First-principles data

According to ωB97M-V//ωB97X-D3(BJ), the gas-phase ion-pair formation e⁻ + (CH2SiH2)3 → C3H11Si3⁺ (SMILES [CH]1[SiH2]C[SiH2]C[SiH2]1) (rearranged) + H⁻ + e⁻ (parent molecule: 1,3,5-trisilacyclohexane) (remark: not checked against measurements) has a thermochemical threshold Eth(0 K) of 9.22 eV. At the CCSD(T)//ωB97X-D3(BJ) level, the gas-phase dissociative ionization e⁻ + NbMe4 → NbMe3⁺ + CH3 + 2 e⁻ (remark: not checked against measurements) shows a thermochemical threshold Eth(0 K) of 9.32 eV. At the ωB97M-V//ωB97X-D3(BJ) level, the gas-phase ion-pair formation e⁻ + GaMe2(NH3) → GaMe2⁻ + NH3⁺ + e⁻ (remark: not checked against measurements) shows a thermochemical threshold Eth(0 K) of 9.67 eV. According to ωB97M-V//ωB97X-D3(BJ), the gas-phase dissociative electron attachment e⁻ + CrOBr3 → CrBr3⁻ + O (remark: not checked against measurements; unsure, as CCSD(T) disagrees) has a thermochemical threshold Eth(0 K) of -0.44 eV. At the r²SCAN-D4//ωB97X-D3(BJ) level, the gas-phase dissociative ionization e⁻ + IrCp(CO)(NCMe) → IrCp(NCMe)⁺ + CO + 2 e⁻ (NCMe: acetonitrile) (remark: not checked against measurements) shows a thermochemical threshold Eth(0 K) of 8.78 eV. According to CCSD(T)//ωB97X-D3(BJ), the gas-phase dissociative ionization e⁻ + SbCl2(SH) → SbCl(SH) + Cl⁺ + 2 e⁻ (remark: not checked against measurements) has a thermochemical threshold Eth(0 K) of 16.24 eV. According to PBE0-D3(BJ)//ωB97X-D3(BJ), the gas-phase dissociative ionization e⁻ + Al(acac)2 → Al(acac)⁺ + acac + 2 e⁻ (acac: acetylacetonato) (remark: not checked against measurements) has a thermochemical threshold Eth(0 K) of 11.45 eV. According to B2GP-PLYP-D3(BJ)//ωB97X-D3(BJ), the electron-attachment-induced cleavage of vapor-phase Ta(SiH3)F4 into neutral Ta(SiH3)F3 and the atomic fluorine anion (remark: not checked against measurements) has a thermochemical threshold Eth(0 K) of 2.68 eV. According to r²SCAN-D4//ωB97X-D3(BJ), the gas-phase dissociative ionization e⁻ + Hf(tBu)Cl3 → HfCl3⁺ + tBu + 2 e⁻ (remark: not checked against measurements) has a thermochemical threshold Eth(0 K) of 10.51 eV. According to B2GP-PLYP-D3(BJ)//ωB97X-D3(BJ), the gas-phase dissociative ionization e⁻ + PbOCl2 → PbOCl + Cl⁺ + 2 e⁻ (remark: not checked against measurements) has a thermochemical threshold Eth(0 K) of 14.54 eV. According to B2GP-PLYP-D3(BJ)//ωB97X-D3(BJ), the gas-phase dissociative electron attachment e⁻ + 1-C6H12 → nPr⁻ + allyl (parent molecule: 1-hexene, allyl: allyl radical) (remark: not checked against measurements) has a thermochemical threshold Eth(0 K) of 3.19 eV. According to ωB97M-V//ωB97X-D3(BJ), the gas-phase dissociative ionization e⁻ + Ni(CO)3(CNMe) → Ni(CO)2(CNMe) + CO⁺ + 2 e⁻ (CNMe: methyl isocyanide) (remark: not checked against measurements) has a thermochemical threshold Eth(0 K) of 15.16 eV. At the PBE0-D3(BJ)//ωB97X-D3(BJ) level, Cl atom elimination from ZrCl2(OH)2 upon gas-phase electron capture to leave the ZrCl(OH)2⁻ anion (remark: not checked against measurements) shows a thermochemical threshold Eth(0 K) of 4.48 eV. According to ωB97M-V//ωB97X-D3(BJ), the gas-phase dissociative ionization e⁻ + NsBu2 → CH3CH2CH(CH3)N + CH3CHCH2CH3⁺ + 2 e⁻ (parent molecule: di-sec-butylaminyl radical) (remark: not checked against measurements) has a thermochemical threshold Eth(0 K) of 10.26 eV. According to ωB97M-V//ωB97X-D3(BJ), the gas-phase ion-pair formation e⁻ + RhCp(C2Me2)(CO) → Rh(C2Me2)(CO)⁺ + Cp⁻ + e⁻ (C2Me2: 2-butyne) (remark: not checked against measurements) has a thermochemical threshold Eth(0 K) of 8.36 eV. According to ωB97M-V//ωB97X-D3(BJ), the gas-phase dissociative ionization e⁻ + Me2C=CH2 → CH3C(CH2)2 + H⁺ + 2 e⁻ (parent molecule: isobutene) has a thermochemical threshold Eth(0 K) of 17.22 eV.